Calculated properties

BaLiO6RuSr in F-43m was studied in r2SCAN+rVV10, where its E_f equals -2.13 eV atom⁻¹. Within PET-MAD-S 1.6 (machine-learned potential), M-yttrium niobate (+2.25% [100]/[010] shear strain) is found to have a strain energy per atom of 1.125 meV atom⁻¹ and a shearing stress (τ) of 1.271 GPa. MgPbTe4Zn2 in P3m1 was studied in r2SCAN, where its R at 589 nm equals 26.33 %, its n at 589 nm equals 3.019, its optical constant k at λ = 589 nm equals 0.489, its n at 193 nm equals 1.509 and its optical constant k at λ = 193 nm equals 2.178. Within r2SCAN, MnCo5Ga2 in I4/mmm (+2% biaxial strain in the (110) plane) is found to have a net spin moment of 1.30 Bohr magnetons per atom.